A nanosheet of LaOBiS2 (+1.6% biaxial strain in its plane) was studied in PET-OMat-S (machine-learned potential), where its E_strain equals 5.650 meV per atom and its mean in-plane 2D stress (positive = tensile) equals 3.310 N/m.

tetragonal BaTiO3 in P4mm (-0.8% biaxial strain in the (110) plane) was studied in DFT-LDA, where its E_strain equals 1.583 meV per atom and its average in-plane stress (tensile positive) equals -2.660 GPa.

orthorhombic Nb2AsP in #44 (+0.8% biaxial strain in the (001) plane) was studied in GGA-PBEsol, where its E_strain equals 2.133 meV per atom and its average in-plane stress (tensile positive) equals 2.813 GPa.

Within PET-MAD-S 1.6 (machine-learned potential), C49 TiSi2 (+3% shear strain between [100] and [010]) is found to have an E_strain of 4.535 meV per atom and a shearing stress of 3.388 GPa.

Within DFT-LDA, hexagonal SiGe in #187 (-1.5% biaxial strain in the (10-10) plane, other dimensions held) is found to have an E_strain of 6.586 meV per atom and an average in-plane stress (tensile positive) of -3.537 GPa.

WMo3S8 in Pmm2 (+3% biaxial strain in the (010) plane, other dimensions held) was studied in GFN1-xTB (tight binding) (remark: doubtful: it relaxed to a cell whose proportions differ from the given one's by over 8%), where its E_strain equals 19.10 meV per atom and its average in-plane stress (tensile positive) equals 5.481 GPa.

Within PET-MAD-S 1.6+D3(BJ) (machine-learned potential), trigonal GaIn3Se3S in #156 (+2% biaxial strain in the (0001) plane) is found to have an E_strain of 6.115 meV per atom and an average in-plane stress (tensile positive) of 1.728 GPa.

Within GFN1-xTB (tight binding), CuPt-type AlInP2 (-2.4% biaxial strain in the (0001) plane) is found to have an E_strain of 11.94 meV per atom and an average in-plane stress (tensile positive) of -3.447 GPa.

Within GGA-PBEsol, cuprite (Cu2O) (+1.5% uniaxial strain along [111]) is found to have an E_strain of 0.129 meV per atom and a σ (uniaxial, tension positive) of 0.199 GPa.

Within GGA-PBEsol, tetragonal PtRb2Cl4 in #123 (+3% uniaxial strain along [110]) is found to have an E_strain of 1.731 meV per atom and a σ (uniaxial, tension positive) of 0.553 GPa.

Mg2SnGeO6 in R3 (-1% uniaxial strain along [11-20]) was studied in rigid-ion Morse (force field), where its E_strain equals 0.845 meV per atom and its σ (uniaxial, tension positive) equals -2.558 GPa.

hexagonal CuCo in #194 (+1.6% uniaxial strain along [1-100], other dimensions held) was studied in MEAM (force field), where its E_strain equals 2.572 meV per atom and its σ (uniaxial, tension positive) equals 4.379 GPa.

Within MEAM (force field), orthorhombic Al3Pt5 in #55 (-2.4% biaxial strain in the (001) plane) is found to have an E_strain of 16.55 meV per atom and an average in-plane stress (tensile positive) of -8.121 GPa.

tetragonal MoW3O12 in #123 (+2% biaxial strain in the (110) plane) was studied in DFT-LDA, where its E_strain equals 14.22 meV per atom and its average in-plane stress (tensile positive) equals 8.455 GPa.

Within PET-OMat-S (machine-learned potential), orthorhombic HgNiLaSi in #65 (+1% biaxial strain in the (001) plane) is found to have an E_strain of 1.712 meV per atom and an average in-plane stress (tensile positive) of 1.271 GPa.

Within GGA-PBEsol, a nanosheet of Ga5InTe5Se (+2.25% biaxial strain in its plane) is found to have an E_strain of 6.664 meV per atom and a mean in-plane 2D stress (positive = tensile) of 1.137 N/m.

trigonal Al5Cu in #164 (-4.5% uniaxial strain along [0001]) was studied in EAM (force field), where its E_strain equals 8.288 meV per atom and its σ (uniaxial, tension positive) equals -3.685 GPa.

rhombohedral ScTe2Sb3Se in #160 (-1% biaxial strain in the (10-10) plane) was studied in PET-OMat-S (machine-learned potential), where its E_strain equals 0.790 meV per atom and its average in-plane stress (tensile positive) equals -0.386 GPa.

InGaSeTe in Ima2 (+2% biaxial strain in the (001) plane) was studied in MACE-MPA-0 (machine-learned potential), where its E_strain equals 3.537 meV per atom and its average in-plane stress (tensile positive) equals 0.927 GPa.

Ag (+2.4% uniaxial strain along [110]) was studied in EAM (force field), where its E_strain equals 2.283 meV per atom and its σ (uniaxial, tension positive) equals 1.700 GPa.

Within r2SCAN meta-GGA, W2MoSi6 in C222 (+2.4% biaxial strain in the (100) plane) is found to have an E_strain of 24.24 meV per atom and an average in-plane stress (tensile positive) of 11.56 GPa.

Within PET-OMat-S (machine-learned potential), monoclinic NiCo3Si8 in #12 (+1.5% biaxial strain in the (100) plane) is found to have an E_strain of 4.599 meV per atom and an average in-plane stress (tensile positive) of 3.686 GPa.

SrVBi2 in I4/mmm (-1% biaxial strain in the (001) plane) was studied in SevenNet-0 (machine-learned potential), where its E_strain equals 1.397 meV per atom and its average in-plane stress (tensile positive) equals -0.742 GPa.

Within MEAM (force field), monoclinic PdCo in #12 (-1% biaxial strain in the (100) plane) is found to have an E_strain of 4.579 meV per atom and an average in-plane stress (tensile positive) of -5.844 GPa.